Computed values

PBEsol run on KAgF2 in #51 (remark: doubtful: the cell and its end members may not have kept one structure) finished: energy of mixing from AgF and KF in the P63/mmc structure = 49.42 meV/atom